When monoclinic Ca2CrTaO6 (P21/m) is calculated with r2SCAN, the mean spins with what they induce (Cr) is 2.95 μB.

We ran r2SCAN on monoclinic Y2RuGe2 (C2/m) and found that its elastic constant (C44) is 58.6 GPa, its elastic constant (C55) is 52.0 GPa, its elastic constant (C66) is 72.9 GPa, its elastic constant (C15) is -8.7 GPa, its elastic constant (C25) is 1.3 GPa and its elastic constant (C35) is 12.6 GPa.